Computed values

an α-In2Se3-type monolayer of Ga2SSe2 (S-Ga-Se-Ga-Se from the bottom), relaxed from a polar start, fourfold metal below and sixfold above by r2SCAN+rVV10 => unit cell length a 3.709 Å
amorphous In-Ga mixed oxide with a molar In-to-Ga ratio of 1:2, Ga atom (bonded to 5 O; 2.69 Å from the defect) at an O vacancy (charge +2; the missing O was bonded to 2 Ga; nearest metals Ga at 2.2 Å, Ga at 2.7 Å, Ga at 2.9 Å, In at 3.4 Å and In at 3.5 Å) by LAK on r2SCAN geometries (remark: such values missed their lab check; a learned potential made the glass) => gallium-71 quadrupolar coupling C_Q 19.6 MHz
clean W(110), O atom (in C11H10Co2O5; bonded to C, and to 2 W of the surface) of the adsorbed product of the step CCTBA → CO* + C11H10Co2O5* (CCTBA dissociates at its Co-C bond), adsorbed at an areal density of 0.88/nm² by r2SCAN on r2SCAN+rVV10 geometries (remark: the product may have lower forms) => ground-state q_Bader(O) -1.16 e, O Bader charge (core-hole state, incl. hole charge) -0.76 e, core-hole-induced increase in the adsorbate's Bader electron count (overestimates CT) 0.83
gaseous VCl3(OtBu), name: (tert-butoxo)trichlorovanadium by ωB97M-V without VV10//ωB97X-D3(BJ) => dipole moment 4.31 D
IrAl in Pm-3m, Si on Al's site by r2SCAN meta-GGA => Bader charge on Si 1.26 e, magnetic moment on the Si atom 0 Bohr magnetons, V_rel -0.6 Å³, minimum Si-Ir distance 2.55 Å, minimum Si-Al distance 3.02 Å
rhodium aluminide (RhAl) in Pm-3m, Na dissolved, Δμi ≤ 0 and vacancy E_f ≥ 0 as the only bounds on the rich limits, no limits from other compounds by PBEsol on r2SCAN geometries (remark: the same calculation in r2SCAN missed its lab check; this route is in doubt) => equilibrium activation energy Q for diffusion via Rh vacancies in the Rh-rich limit, measured from its lowest-energy site 8.81 eV, equilibrium activation energy Q for diffusion via Al vacancies in the Rh-rich limit, measured from its lowest-energy site 2.32 eV, equilibrium activation energy Q for diffusion via Rh vacancies in the Al-rich limit, measured from its lowest-energy site 3.37 eV, equilibrium activation energy Q for diffusion via Al vacancies in the Al-rich limit, measured from its lowest-energy site 4.62 eV
(111)-stacked superlattice of MgO and ZnO, both in the sodium chloride structure, R-3m symmetry, alternating blocks of 1 and 1 cation planes, mechanically free by GGA-PBEsol (remark: not checked against measurements) => lowest optical phonon frequency at q = 0 (16-atom cell, no non-analytic correction) 132 1/cm, highest zone-centre optical phonon frequency in the 16-atom cell without LO-TO splitting 537 1/cm
beta-gallium oxide, potassium replacing gallium, q = -2 defect at the Ga(oct) position by GGA-PBEsol => on-site spring constant k_min of potassium in the most compliant direction 7.2 eV/Å², K self-force constant in the principal direction of intermediate stiffness 11.6 eV/Å², on-site force constant of K along the stiffest direction 12.6 eV/Å²
Aurivillius-phase SrBi2Ta2O9 in Cmc21, Gd on Ta's site, in the growth that favours it most, with chemical potentials relative to the elements of -8.02 eV for Gd and -8.93 eV for Ta by r2SCAN with HSE06 band edges (remark: not converged with the cell's size; the guest's 4f shell is frozen; not checked against measurements) => ΔEf(q = 0) with the Fermi energy at the VBM 3.15 eV, ΔEf(q = -2) with the Fermi energy at the VBM 5.42 eV, formation energy with the Fermi level at midgap 1.65 eV
amorphous In-Zn oxide (In:Zn = 1:2), 12 O atoms (those within 4 Å of the defect) at an O vacancy (charge 0; the missing O was bonded to 2 In and 2 Zn; nearest metals Zn at 1.7 Å, In at 2.1 Å, In at 2.1 Å, Zn at 2.7 Å and Zn at 3.3 Å) by r2SCAN meta-GGA (remark: not checked against measurements; a learned potential made the glass; it may ionize in a larger cell) => mean O 1s ΔBE (initial state, same atoms, defective minus defect-free) 0.04 eV
Ta2AlC in P63/mmc, B_{i} diffusion, B replacing C at rest, the C atom expelled, fastest in-plane direction of (001), 1 bar B2H6 + 1 bar H2, ideal dilute solution, no compound phase by PBEsol + harmonic transition-state theory on rescaled r2SCAN geometries and vibrations (remark: not checked against measurements; the lowest interstitial has a host atom off its site, which may take a high barrier to reach; in the undisturbed crystal it would dissolve less, bind to vacancies more strongly and perhaps move faster; reaching this path from the most stable site may cost more; beyond the dilute limit, so only a formal value) => log₁₀[Φ/(atoms m⁻¹ s⁻¹)] at 800 °C 17.4
reaction Si2H6* → 2 SiH3* on Si-terminated PtSi(011) (axes b < a < c) precovered with 15.8 Si per nm², slab area 1.58 × 10⁻¹⁴ cm² per cell by r2SCAN+rVV10//rev-vdW-DF2 (remark: the same calculation in rev-vdW-DF2 missed its lab check on clean surfaces' barriers; the surface itself rearranges; the layer rearranges into a lower form than its reference; the search may have missed a lower arrangement of the layer) => activation energy of the reverse reaction from the separately adsorbed products 2.57 eV